First-principles data

compound; space group; method; remark; theoretical VBM–CBM gap [eV]
Pr4O3Br4; #25; HSE06; 4f levels left out; 1.3
CrUSe4; #10; HSE06; -; 1.3
monoclinic barium bismuthate; #12; r2SCAN; -; 0.3
BaRhNpS3; P21/m; HSE06; -; 0.0